DFT results

KAgSb2S4 (#5) was studied in DFT-r2SCAN, where its volume equals 28 Å³ per atom.
A neutral Li interstitial defect in Pb2SnO3 (#11) (24-atom simulation cell, with respect to the elemental phases) was studied in PET-OMat-S (machine-learned potential) (remark: doubtful: it includes the strain energy of another functional's geometry), where its formation energy equals -0.1 eV.
Within PBEsol+D3, a sheet of magnesium indium selenide (#166) (thickness of 2 layers) is found to have an electron affinity of 4.8 eV.
A (100) film of Pt2GeSi (about 7 Å thick (on the ordered crystal's own axes), with Ti for the outermost Ge) was studied in DFT-PBEsol, where its mean distance to the nearest neighbour equals 2.425 Å, its height between the outermost atoms equals 5.547 Å and its distance from a replaced site to the nearest atom of the rest of the film equals 2.502 Å.
Au4Cu (R-3m) was studied in DFT-PBE, where its volume equals 17 Å³ per atom.
Within rev-vdW-DF2, SnPtSSe3 (#12) is found to have a mean spacing of the layers of 5.571 Å.
Experimentally, SiO2 (phase not stated) has a mean surface energy of 0.307 J/m² (silica). The (100) surface of stishovite (SiO2) (P42/mnm) (4.2 Å film) was studied in PBEsol+D3(BJ) (remark: doubtful: it includes the strain energy of another functional's geometry), where its surface energy equals 1.6 J/m².
Within rigid-ion Morse (force field), a (11-20) slab of ordered Mg0.5Zn0.5O (#166) (thickness t = 7.5 Å) is found to have a surface energy of 2.0 J/m².
Within DFT-r2SCAN, a (001) slab of NaCl-type cesium bromide (thickness t = 10.8 Å) (remark: doubtful: it includes the strain energy of another functional's geometry) is found to have a surface energy of 0.1 J/m².
Within DFT-r2SCAN, Nb2Cd3P4 (#215) is found to have a volume of 22 Å³ per atom.
The neutral Sr vacancy in Sr2TiNbO6 (#225) (30-atom simulation cell, with respect to the elemental phases) was studied in optB88-vdW (remark: doubtful: it includes the strain energy of another functional's geometry), where its formation energy equals 4.2 eV.
Within optB88-vdW, ScAlN2 (R-3m) (remark: doubtful: it includes the strain energy of another functional's geometry) is found to have a formation energy of -1.8 eV per atom.
Within DFT-PBE, TiMoWNiGe8 (#6) is found to have a mean distance from Mo to its 9 nearest neighbours of 2.698 Å and a mean distance from W to its 9 nearest neighbours of 2.671 Å.
O substituting for N in willemite-II Si3N4 (I-43d) (1 in 16) was studied in RPBE (remark: doubtful), where its net spin moment of the cell equals 0.311 μB and its largest spin moment on one atom equals 0.032 μB.
Within DFT (LDA), the (100) surface of CaNi2Si2 (I4/mmm) (8.0 Å film) is found to have a density of states within about 0.2 eV of the Fermi level of 0.587 states/eV per atom.
Within DFT-PBE, a (010) slab of TaNb2N3 (#8) (thickness t = 5.9 Å) (remark: doubtful: it includes the strain energy of another functional's geometry) is found to have a surface energy of 3.0 J/m².